Simulation summary

Formula & Space group & Case & Functional & Remark & Result \\
\hline
low-density non-crystalline InGaZnO4 (mass density 4.75 g/cm³) & - & O atom (of a hydroxyl; neighbours In at 2.18 Å (which has 5 O), In at 2.26 Å (5 O), In at 2.28 Å (5 O); H at 0.999 Å; 1.0 Å from the defect) at interstitial H (charge +1; as a hydroxyl; nearest metals In at 2.5 Å, In at 2.5 Å, Zn at 2.6 Å, In at 2.7 Å and In at 2.7 Å) & LAK ΔSCF on r²SCAN geometries & a learned potential made the glass; without the cell's charged background, about 0.2 eV higher per unit of positive charge & O 1s XPS binding energy shift vs. the mean over O atoms in the defect-free film 1.84 eV \\
HBr-adsorbed β-Ga2O3(010) (rearranged, initially clean, 0.7 molecules/nm²) & - & surface area of 1.37 nm² per cell & r²SCAN+rVV10 & from a provisional projection & H-O ICOHP (avg.), added H attached to 1 O -9.20 eV; average covalent bond order ICOBI between H and O for newly added H bonded to 1 O 0.78 \\
t-HfO2 (112) slab in vacuum (P42/nmc, 5 cation layers) & - & orientation given in the axes of a 3.6 × 3.6 × 5.2 Å cell, both faces clean, constrained to its original symmetry & r²SCAN+rVV10 & not checked against measurements & bulk energy difference ΔE, parent phase minus monoclinic (P21/c) phase 127.8 meV per cation \\
CH3* dissociation to CH2* + H* over ε-TaN(10-11) with N termination & - & - & optB88-vdW//rev-vdW-DF2 & the same calculation in rev-vdW-DF2 missed its lab check & intrinsic activation energy of the surface step, from the adsorbed reactant 0.62 eV \\
α-cristobalite SiO2(101) with 4.9 single silanols per nm² & - & reaction O-WF5* + H → O-WF4* + HF (ligand's removal by a hydrogen atom; following O-H* + WF6 → O-WF5* + HF; the grafted W is bonded to one O of the surface), 1.63 nm² cell & r²SCAN+rVV10 & not checked against measurements; no other adsorption site was searched & reactant adsorption energy (negative if bound) -0.03 eV \\
zirconium mononitride & Fm-3m, No. 225 & silicon atoms randomly occupying zirconium lattice sites, 12.0 defects per 100 lattice sites, i.e. 24% of the Zr sublattice & PBEsol & the lattice partly rebuilt itself on relaxing & minimum interatomic distance r_min for Si-Si pairs 2.60 angstrom; shortest Si–Zr distance 2.70 angstrom; shortest Si–N distance 1.73 angstrom; minimum interatomic distance r_min for Zr-Zr pairs 2.91 angstrom; shortest Zr–N distance 2.10 angstrom; minimum interatomic distance r_min for N-N pairs 2.54 angstrom \\
amorphous In-Ga-Zn oxide (In:Ga:Zn = 5:1:6) & - & Zn atom (neighbours O at 1.98, 2.03, 2.08, 2.15 and 2.49 Å; nearest metal Zn at 2.91 Å; 3.92 Å from the defect) at an O vacancy (charge +1; the missing O was bonded to 1 In, 1 Ga and 2 Zn; nearest metals Ga at 1.6 Å, In at 2.1 Å, Zn at 2.2 Å, Zn at 2.9 Å and Zn at 2.9 Å) & r2SCAN & a learned potential made the glass; it may ionize in a larger cell; this form is never the stable one in HSE06 & site-projected s spin magnetisation (PAW sphere) 0.004 electrons; on-site p spin magnetisation within the PAW radius 0.003 electrons; local d spin magnetization in the PAW sphere 0.003 electrons \\
Si(100)-(2×1):H,NH2 (one of each per dimer, NH2 at the same end of every dimer in a row) & - & band of the Hf-Cl stretch of Cl bonded to Hf (mixed with the motion of the slab's own bonds; the lower in wavenumber of 2 such; one mode per cell) at the reacting site after the step N-H* + HfCl4 → N-HfCl3* + HCl, in-plane cell area of 1.2 nm² & rev-vdW-DF2 & the product may have lower forms & mean bond distance of the stretching bonds 2.416 angstrom \\
a-Si3N4 with 4.3 NH2/nm² and 4.3 NH/nm² & - & tricarbonyl(cycloheptatriene)molybdenum adsorbed, A = 1.16 nm² per cell & r²SCAN+rVV10 & one patch of a glass that a learned potential made; the slab has a lower form & change in surface dipole moment per simulation cell upon adsorption (positive when its positive end faces outward) -0.39 e Å; zero-point energy (ZPE) contribution to the adsorption energy 0.02 eV; entropy change on adsorption (harmonic approximation, 250 °C, 1 bar) -189 J/(mol K) \\
oxygen at the symmetric [-111] tilt boundary Σ7 (321) of bcc molybdenum & - & solute in interstitial positions, 1.08 per nm² of boundary area & r²SCAN + Landauer transport & this method missed its lab check on pure metals' clean boundaries; may not be converged & solute-induced increase in specific grain boundary resistance 0.040 fΩ m²; areal resistance 0.807 fΩ m²; electron reflection coefficient R (mean) 49.0 %; areal Landauer conductance 0.6077 ×10¹⁵ S/m² \\
gaseous Bi(SH)⁻ & - & doublet, anion of: (sulfanyl)bismuth & ωB97X-D3(BJ) & - & ZPVE 0.226 eV \\
clean W(110) surface & - & reaction Ta(NMe2)5 → Ta(NMe2)4* + NMe2* (Ta(NMe2)5 = pentakis(dimethylamido)tantalum) at a full inhibitor layer of aniline (bound by aniline → C6H6N* + ½ H2; 2.0 per nm²), A = 1.48 nm² per cell & optB88-vdW//r²SCAN+rVV10 & not checked against measurements; a product has no bond to the surface, and might desorb & reaction energy from the separated reactants to the adsorbed products -0.78 eV \\
a single N adatom on Pt(111) & - & - & RPBE & not checked against measurements & adsorption energy relative to the free atom (negative = bound) -4.491 eV \\
the gas-phase reaction SeH(SMe) → Se + MeSH & - & - & r²SCAN-D4//PBE0-D3(BJ) & not checked against measurements; the saddle lies below the separated products; the products need a change of spin & enthalpy of activation, ΔH‡, at T = 298 K for one step 131.2 kJ/mol \\
InGaZnO4 (R3m) with Ce on 25% of the In sites (3.1×10²¹ cm⁻³) & - & crystal with Ga and Zn in separate layers, periodic array of neutral dopants, at the undoped r2SCAN lattice, no spin-orbit coupling & r2SCAN & the same calculation in HSE06 missed its lab check; dopant states pin the Fermi level, so the carrier count is an estimate & εF − εv 2.887 eV; shift of the absorption edge to higher energy 1.146 eV \\
zinc-blende SiGe & - & Y substitutional on Si (YSi), ordered-alloy cell, N↑ − N↓ equivalent to 1 μB with defect charge 0 and 0 μB with defect charge -1 & DD-r²SCAN + one-dimensional multiphonon theory with HSE06 coupling & from an extrapolated curve; near or past the s-wave limit, so it only shows fast capture; such values missed their lab check badly, and real capture can be far faster & hole capture cross-section σp at 300 K via direct multiphonon emission, defect charge q = -1 before capture 8.4e-15 cm² \\